Computed values

- amorphous In-Ga-Zn oxide (In:Ga:Zn = 1:1:2), Zn atom (bonded to 4 O at 1.90 to 2.05 Å), defect-free, quenched sample 8: LAK on r2SCAN geometries (remark: such values missed their lab check; a learned potential made the glass) ⁶⁷Zn C_Q 22.5 MHz
- amorphous In-Ga-O with In:Ga = 3:1, O atom (bonded to 3 In; 3.71 Å from the defect) at interstitial H (charge -1; as H on metal; nearest metals In at 1.8 Å, Ga at 2.1 Å, In at 2.7 Å, In at 2.9 Å and In at 3.3 Å): LAK on r2SCAN geometries (remark: such values missed their lab check; a learned potential made the glass; usually not the lowest form at this charge) ¹⁷O QCC (C_Q) 4.12 MHz
- reaction Ir(EtCp)(cod)* + O* → Ir(EtCp)* + cyclo[CH(O)CH2CH2CHCHCH2CH2CH]* on Ir(211), cod: 1,5-cyclooctadiene: harmonic transition-state theory on r2SCAN+rVV10//rev-vdW-DF2 (remark: the same calculation in rev-vdW-DF2 missed its lab check on barriers; an adsorbate's ring lies on the surface, and has nearly left its metal; the barrier may be far too high, as the path may not begin at the reactant's lowest pose; only an estimate, as no saddle converged) log10(k_f/s⁻¹) at 200 °C, per site at unit coverages -16.5, log10(k_f/s⁻¹) at 300 °C, per site at unit coverages -11.0, log10(k_f/s⁻¹) at 400 °C, per site at unit coverages -7.1, 300 °C reverse rate constant per site at unit coverages, log10(k/s⁻¹) -16.6
- amorphous InGaZnO4 (cooled at 270 K/ps), O atom (bonded to 1 In, 1 Ga and 1 Zn; 3.60 Å from the defect) at interstitial H (charge +1; as a hydroxyl; nearest metals Zn at 2.6 Å, In at 2.6 Å, In at 2.7 Å, Zn at 2.9 Å and Ga at 3.2 Å): HSE06 on r2SCAN geometries (remark: such values missed their lab check; a learned potential made the glass; includes a lasting rearrangement of the glass) ¹⁷O QCC (C_Q) 5.48 MHz
- Ge3N4 (P63/m), β-Si3N4-type structure, in tension along [0001], other stresses relaxed: r2SCAN true stress σ at a tensile strain of 1% 3.82 GPa, true stress σ at a tensile strain of 2.5% 9.21 GPa, true stress σ at a tensile strain of 5% 17.1 GPa, true stress σ at a tensile strain of 7.5% 23.6 GPa, true stress σ at a tensile strain of 10% 28.9 GPa, true stress σ at a tensile strain of 12.5% 32.9 GPa
- cubic boron arsenide, nearest-neighbor Si_As–Hᵢ pair, charge 0: r2SCAN (remark: such values missed their lab check; one k-point can split like atoms by about 0.3 eV) initial-state As 3d core-level shift (CLS) in binding energy vs. pristine bulk, mean over 2 atoms 3.1 Å from the defect centre 0.04 eV, mean As 3d BE shift vs. defect-free bulk in the initial-state approximation (2 atoms 3.2 Å from the defect centre, lower-valued of 2 groups at this distance) -0.02 eV, initial-state ΔE_B(As 3d) w.r.t. perfect crystal (one atom at r = 3.2 Å from defect center, higher-valued of 2 site types at this r) 0.12 eV, initial-state As 3d BE shift vs. pristine bulk (one atom, 3.7 Å from defect center) -0.03 eV, initial-state As 3d core-level shift (CLS) in binding energy vs. pristine bulk, mean over 2 atoms 3.8 Å from the defect centre 0.02 eV
- trigonal lithium niobate, point defect Co_Nb: DD-RSH-CAM (remark: this charge state isn't settled) shortest Co–O bond length, q = -1 1.83 Å, cobalt displacement from the lattice site in the -1 charge state 0.17 Å, shortest Co–O bond length, q = -3 2.04 Å, cobalt displacement from the lattice site in the -3 charge state 0.06 Å, shortest Co–O bond length, q = -4 2.03 Å, cobalt displacement from the lattice site in the -4 charge state 0.05 Å
- V_O + 2 F near the a-HfO₂/a-InGaZnO₄ interface, 2.0 Å into the amorphous InGaZnO4 from interface 2: r2SCAN (remark: one site in one model; a metastable level in HSE06; the glass itself may hold the carrier; the same calculation in HSE06 missed its lab check) E_t − E_v (+1/0), a-InGaZnO₄ 0.82 eV
- gas-phase ligand exchange NiCl2 + Al(N(CH3)2)3 → Ni(N(CH3)2)Cl + Al(N(CH3)2)2Cl: ωB97X-D3(BJ) R_Ni–Cl (reacting bond in reactant 1) 2.07 Å, Mayer bond order of the first reactant's reacting nickel–chlorine bond 1.15, Hirshfeld charge of Ni in the first reactant 0.41 e, second reactant's reacting Al–N bond length 1.78 Å, Mayer bond order of the reacting Al-N bond in the second reactant 1.11, Hirshfeld charge of the aluminum atom in the second reactant 0.58 e
- O vacancy near the monoclinic-ZrO₂(001)/amorphous-SiO₂ interface, 1.9 Å into the amorphous SiO2 from interface 2, at a site bonded to 2 Si: HSE06 (remark: one site in one model; not converged with the cell's size; this method missed its lab check; includes rebonding) mass-weighted distortion ΔQ (+2/0) 21.7 amu^½ Å
- aqueous oxidation of the Ge-Ge bond of Ge(OH)2-Ge on an edge of a ten-atom cage cut from germanium and capped with H, as on a (100) face (a cluster model of germanium) by peracetic acid, 3 further explicit waters, etchant at 1 mol/L, multistep oxidation: r2SCAN-D4/SMD//B3LYP-D4 (remark: this method missed its lab check; B3LYP-D4 and ωB97M-V disagree, so the saddle may be misplaced; ωB97M-V's barriers for Ge and SiGe are far above those from measured etch rates) overall free-energy barrier ΔG‡ (25 °C, largest climb from the reactants or any earlier minimum) 59.0 kJ/mol, log10 k (Eyring, per bond, k in s⁻¹, 25 °C, 1 M etchant) 2.4
- amorphous Ga-Zn oxide (Ga:Zn = 2:1), O atom (bonded to 3 Ga; 2.63 Å from the defect) at an O vacancy with one H 3.6 Å away (charge -1; as H on metal; the missing O was bonded to 2 Ga and 1 Zn; the metals nearest to the vacant site are Ga at 1.5 Å, Ga at 1.6 Å, Zn at 2.1 Å, Ga at 3.2 Å and Ga at 3.2 Å): HSE06 on r2SCAN geometries (remark: such values missed their lab check; a learned potential made the glass; metals trap two of the electrons; includes a lasting rearrangement of the glass) ¹⁷O QCC (C_Q) 5.11 MHz
- amorphous In-Zn-O with In:Zn = 1:5, Zn atom (bonded to 4 O; 3.68 Å from the defect) at interstitial H (charge -1; as H on metal; nearest metals Zn at 1.6 Å, Zn at 1.8 Å, Zn at 2.2 Å, Zn at 3.3 Å and Zn at 3.3 Å): HSE06 on r2SCAN geometries (remark: such values missed their lab check; a learned potential made the glass; usually not the lowest form at this charge; includes a lasting rearrangement of the glass) ⁶⁷Zn C_Q 24.5 MHz
- hexagonal lanthanum oxide (P-3m1), point defect Cr_La, net spin 5 μB at charge -2 and 4 μB at charge -3: r2SCAN (remark: one charge is never the lowest (negative U); the spin is unsure; it has rearranged away from the named sites; the host also self-traps holes; such energies were too low in their lab check) vertical PL energy, valence band hole captured by the defect at q = -3 3.09 eV
- Si–N scission reaction between F⁻ and a water-solvated silicon nitride cluster (Si(OH)₃-NHSi(NH₂)₃), 3 further explicit waters, etchant at 1 mol/L, associative path: r2SCAN-D4/SMD//B3LYP-D4 (remark: this method missed its lab check) Gibbs energy change ΔG for forming the prereaction complex from the separated reactants at 25 °C 7.0 kJ/mol, G(TS1) − G(separated reactants) for Si–F formation at 25 °C 42.1 kJ/mol, Gibbs free energy of the first intermediate (adduct) relative to the separated reactants at 25 °C 33.2 kJ/mol, Gibbs free energy of TS2 (2 H transfers) relative to the separated reactants at 25 °C 59.9 kJ/mol, relative Gibbs energy of the adduct INT2 (25 °C, separated reactants as zero) 39.3 kJ/mol, free energy of the third transition state (Si-N bond breaking) with respect to the isolated reactants at 25 °C 48.1 kJ/mol
- ditantalum nitride (P-31m), point defect Na_Ta: RPBE on r2SCAN geometries (remark: not checked against measurements) defect formation energy of dissolved Na, chemical potentials fixed by bulk Na and bulk Ta 2.39 eV
- SiCl₄(ads) → SiCl₃(ads) + Cl(ads) on TaSi₂(10-12) (Si termination, Ta precoverage 17.7 nm⁻²), 1.53 nm² cell: harmonic transition-state theory on RPBE//rev-vdW-DF2 (remark: the layer has a lower arrangement that the search missed; the surface itself rearranges; the path may rise further; only an estimate, as no saddle converged; may be too fast, as any rise to the separated fragments isn't counted; further bonds break past the saddle) reactive sticking coefficient at 300 °C (log10) -4.9
- gas-phase dissociative electron attachment e⁻ + VH(NHMe)3 → VH(NHMe)2 + NHMe⁻: ωB97M-V//ωB97X-D3(BJ) (remark: not checked against measurements; unsure, as CCSD(T) disagrees) thermochemical threshold at 0 K 2.61 eV
- elementary step AlCl₃* → AlCl₂* + Cl* on Al₃Sc(111) (Al/Sc termination, I precoverage 5.2 nm⁻²), 1.16 nm² cell: harmonic transition-state theory on RPBE//rev-vdW-DF2 (remark: the saddle has no imaginary mode on a rigid slab; the layer rearranges into a higher form than its reference, and a lower one may exist; may be too fast, as any rise to the separated fragments isn't counted) log10 k_fwd (s⁻¹) at 200 °C 2.2, log10 k_fwd (s⁻¹) at 300 °C 4.0, log10 k_fwd (s⁻¹) at 400 °C 5.3
- polar orthorhombic hafnium oxide (Pca2₁), nearest-neighbor C_O–Y_Hf pair, charge 0, spin 1/2, on the O site with 4 Hf at a mean 2.18 Å, about C1 symmetry, nucleus: Hf with 7 O at 1.99 to 2.26 Å, 4.54 Å from the atom with the most spin: r2SCAN on HSE06 geometries (remark: the electron may be partly the host's own) net spin within the atom's Voronoi cell 0.005 electrons
- wurtzite GaN (P63mc), Be on Ga's site next to In on Ga's site, charge 0, spin 1/2, about C1 symmetry, nucleus: N with 4 Ga at 1.95 Å, 2.99 Å from the atom with the most spin: DD-PBE0 on HSE06 geometries isotropic part of the nitrogen-14 hyperfine tensor 3.89 MHz, ¹⁴N anisotropic hyperfine constant b (A∥ = a + 2b) 2.72 MHz, ¹⁴N quadrupole coupling constant e²qQ/h 0.26 MHz, net spin within the atom's Voronoi cell 0.048 electrons
- (111) face of silicon with one hydrogen atom bonded to each outermost atom, one impact of a neutral 25 eV Ar atom, incident along the normal, on a line that passes 1.72 Å from H 1.5 Å above the top and 1.72 Å from Si at the top, slab at 0 K, at the moment of the greatest force on the projectile: r2SCAN+rVV10 on r2SCAN geometries (remark: not checked against measurements; one trajectory, not a mean) potential energy with respect to the substrate at rest and the projectile at infinite separation 16.51 eV
- bare rutile GeO2(110), ordered monolayer of the phosphonic acid C8H19O3P (R-PO(OH)2 → RPO3H* + H*, R = octyl, H* on a surface anion), 4.2 molecules per nm², 3 per cell: BEEF-vdW on rev-vdW-DF2 geometries (remark: not checked against measurements; sensitive to the slab's thickness; not every molecule is bonded to the surface; a proton has passed between the heads, so the equation gives their average form) SAM formation energy per molecule vs the unfunctionalized surface and gas-phase precursor (negative if exothermic) -2.30 eV
- amorphous multicomponent oxide with In, Ga and Zn cations in a mole ratio of 3:2:1, O atom (bonded to 2 In and 1 Ga; 3.56 Å from the defect) at interstitial H (charge -1; as a hydroxyl; nearest metals In at 2.6 Å, In at 2.6 Å, Ga at 2.7 Å, In at 2.7 Å and Ga at 3.0 Å): HSE06 on r2SCAN geometries (remark: such values missed their lab check; a learned potential made the glass; it may ionize in a larger cell; metals trap two of the electrons, and in HSE06 such forms are almost never as stable as charge +1) ¹⁷O QCC (C_Q) 4.80 MHz